Compound & System & Theory & Average In-C bond distance [angstrom] & Average In-As bond distance [angstrom] & min. intermol. C-H dist. [angstrom] & Minimum intermolecular H–H distance [angstrom] & Minimum intermolecular C–C distance [angstrom] \\
\hline
solid In2(C8H18As)2(Et)4 (C8H18As has SMILES CC(C)(C)[As-]C(C)(C)C) & molecular crystal, space group P2/c, 2 formula units per primitive cell & rev-vdW-DF2 & 2.219 & 2.743 & 2.74 & 2.37 & 3.60 \\